DFT results

According to HSE06, rhombohedral LiAuBr2 [R-3m] has an average volume per atom of 27.5 A^3/atom.
At the r²SCAN level, monoclinic AlIn2GaP3Sb [Pm] (+0.8% equibiaxial strain in (001)) shows an average volume per atom of 25.4 A^3/atom.
At the PBEsol level, tetragonal Ti2Ir [I4/mcm] shows an average volume per atom of 16.5 A^3/atom.
At the PBEsol level, monoclinic Sr2PbB3P3O15 [C2] (+3% uniaxial deformation along [100]) shows an average volume per atom of 11.8 A^3/atom.
According to HSE06, monoclinic BaSrGeS4 [P21/m] (-2.4% uniaxial deformation along [100]) has an average volume per atom of 26.6 A^3/atom.
At the PBEsol+U level, cubic CaPt4Ag [F-43m] shows an average volume per atom of 17.4 A^3/atom.
At the PBEsol level, orthorhombic Cs3NbO4 [Imm2] (-1.5% equibiaxial strain in (001)) shows an average volume per atom of 24.9 A^3/atom.
According to r²SCAN, BaLa5O8 [I-4] has an average volume per atom of 15.9 A^3/atom.